## slab model of the orthorhombic Pca21 Hf₀.₅Zr₀.₅O₂ (110) surface (free-standing, 8 cation layers), polar axis c, Hf and Zr in alternate planes, with 3 H2O taken up on each face per 37 Å² cell
r2SCAN+rVV10 results
remark: not checked against measurements; sensitive to the arrangement of H; the k-mesh can miss a band edge
electron affinity from the bulk CBM, averaged over both surfaces: 1.27 eV

## a free-standing (101) film of 5 cation layers cut from tetragonal (P42/nmc) HfO2, indexed on a 3.6 × 3.6 × 5.2 Å cell, with 4 HF taken up on each face per 45 Å² cell
one-shot HSE06 on r2SCAN+rVV10 orbitals and geometries results
remark: not checked against measurements; it may have no barrier to the lower form; sensitive to the arrangement of H; only metastable; the k-mesh can miss a band edge
E_vac − E_CBM(bulk) at the surface with the higher vacuum level: 1.02 eV
electron affinity χ of the lower-E_vac face, referenced to the bulk conduction band minimum: 0.97 eV

## slab model of the orthorhombic Pca21 ZrO₂ (001) surface (free-standing, 3 cation layers), polar axis c, with 1 × (OH⁻ added on the positive face and H⁺ added on the negative face) per 27 Å² cell
HSE06 on r2SCAN+rVV10 geometries results
remark: not checked against measurements; sensitive to the arrangement of H; the k-mesh can miss a band edge
depth of the bulk conduction band minimum below the vacuum level of the positive polar face: 2.10 eV
EA (bulk band edge, negative polar face): 2.37 eV

## freestanding (100)-oriented rutile TiO₂ (P42/mnm) film 8 cation layers thick, bare
one-shot HSE06 on r2SCAN+rVV10 orbitals and geometries results
remark: not checked against measurements; one-shot gaps come out too wide in this compound; the k-mesh can miss a band edge
electron affinity E_vac − E_C (avg. of both sides): 4.49 eV
computed E_gap (counting any surface states): 4.0 eV

## free-standing α-Al₂O₃(112̄0) slab (corundum, R3̄c) with 6 cation layers, indexed on a 4.8 × 4.8 × 13.0 Å cell, with 2 HF taken up on each face per 36 Å² cell
one-shot HSE06 on r2SCAN+rVV10 orbitals and geometries results
remark: not checked against measurements; sensitive to the arrangement of H; the k-mesh can miss a band edge
electron affinity from the bulk CBM, averaged over both surfaces: 0.74 eV

## β-Ga₂O₃(100) slab in vacuum (6 cation layers, bulk space group C2/m), indexed on a 12.2 × 3.0 × 5.8 Å cell, 2×1 cell, bare
one-shot HSE06 on r2SCAN+rVV10 orbitals and geometries results
remark: not checked against measurements; the k-mesh can miss a band edge
electron affinity from the bulk CBM, averaged over both surfaces: 4.05 eV